Calculated properties

clean Cu(111), surface Cu atom (bonded to 9 Cu, and to Cl of the adsorbate; level with the adsorbate-free surface's top heavy atom; one of 8 alike) beside reacted PCl3 (split into P (on Cu) and 3 × Cl (on Cu)), coverage 1.14 per nm² by r2SCAN ΔSCF on r2SCAN+rVV10 geometries (remark: its lab check passed, but had no case like this; other products may be lower) => binding energy of the Cu 2p3/2 photoemission line (zero at the Fermi level, calibrated using one measured line) 932.59 eV, Cu 2p3/2 chemical shift referenced to the substrate's own Cu 2p3/2 line -0.22 eV, ΔBE_initial(Cu 2p3/2) vs. substrate peak -0.37 eV, final-state term of ΔEB(Cu 2p3/2) relative to the substrate peak 0.15 eV